Formula & Symmetry & Case & Functional & Remark & CBM depth below vacuum [eV] \\
\hline
InAl2B2As5 & Cm & (010) facet, 5.6 Å thick & DFT-PBEsol & - & 5.0 \\
Mg2ZnO3 & Cmc2_1 & (100) facet, 9.8 Å thick & DFT-HSE06 & - & 2.4 \\
CdGa2HfO6 & P-3m1 & (10-10) facet, 8.9 Å thick & DFT-PBEsol & - & 4.4 \\
FrLuS2 & P6_3/mmc & (11-20) facet, 6.0 Å thick & DFT-HSE06 & - & 1.6 \\
YSc4N5 & I4/m & (100) facet, 10.8 Å thick & DFT-PBEsol & - & 3.3 \\
SrCaZnAs2 & Cmc2_1 & (110) facet, 8.2 Å thick & DFT-r2SCAN & - & 1.8 \\
NiBi2F8 & C2/m & two-dimensional crystal, number of layers: 1 & DFT-HSE06 & not the ground state & 3.9 \\
Sr2RuH6 & Fm-3m & (110) facet, 10.6 Å thick & HISS+SOC & - & 1.7 \\
barium fluorotitanate (BaTiF6) & - & (11-20)-oriented slab, thickness t ≈ 7 Å & DFT-r2SCAN & - & 4.3 \\
K2CuCoH6 & - & (11-20)-oriented slab, film thickness ~11 Å, plane indexed on the ordered lattice, Cl replacing the outermost H atoms & HISS & - & 4.4 \\
Cs3Au2Br & P4/mmm & (110) facet, 8.9 Å thick & DFT-HSE06 & - & 1.8 \\
Ge5S2Se2Te & R3m & (11-20) facet, 5.9 Å thick & DFT-HSE06 & - & 4.1 \\